First-principles data

When Au incorporated on the Ag sublattice in CaMgAgGa [F-43m] (1 in 8) is calculated with r2SCAN+SOC (remark: doubtful: it includes the strain energy of another functional's geometry), the ΔE_sub is -0.87 eV.
We ran rSCAN on Sb incorporated on the S sublattice (site 1 of 3) in orpiment (As2S3) (1 in 24) (remark: doubtful: it includes the strain energy of another functional's geometry) and found that its ΔE_sub is 1.28 eV.
When Cd substituting for Bi in PdSn6Bi2 [P31m] (1 in 6) is calculated with HSE06 (remark: doubtful: it includes the strain energy of another functional's geometry), the ΔE_sub is -0.11 eV.
When Al incorporated on the Mg sublattice in MgPt2 [I41/amd] (1 in 8) is calculated with r²SCAN, the ΔE_sub is -0.48 eV.
When Pd substituting for Si in β-cristobalite SiO2 [I-42d] (1 in 16) is calculated with PBEsol, the ΔE_sub is 10.94 eV.
When Se substituting for S (4-fold site) in Pd3S8 [R-3] (1 in 24) is calculated with GAM (remark: doubtful: it includes the strain energy of another functional's geometry), the ΔE_sub is 0.14 eV.
When Cu incorporated on the Zn sublattice in AgZn2InTe4 [I-42m] (1 in 8) is calculated with r²SCAN, the ΔE_sub is 1.16 eV.
When Be incorporated on the Ni sublattice in Ni2B [I4/mcm] (1 in 16) is calculated with r²SCAN, the ΔE_sub is -0.25 eV.
We ran rev-vdW-DF2 on Mo incorporated on the Ta sublattice in TaS2 [R-3m] (1 in 8) (remark: doubtful: it includes the strain energy of another functional's geometry) and found that its ΔE_sub is 1.41 eV.
We ran LDA on Nb incorporated on the Ta sublattice (site 2 of 2) in K2BaTa3O9 [P-3m1] (1 in 6) (remark: doubtful: it includes the strain energy of another functional's geometry) and found that its ΔE_sub is 0.86 eV.
When Ta incorporated on the Ti sublattice (10-fold site) in Ti2PtNiSi2 [R3m] (1 in 8) is calculated with r2SCAN+SOC (remark: doubtful: it includes the strain energy of another functional's geometry), the ΔE_sub is 1.36 eV.
When La incorporated on the Sr sublattice in SrNbNO2 [P4mm] (1 in 8) is calculated with BEEF-vdW, the ΔE_sub is -0.54 eV.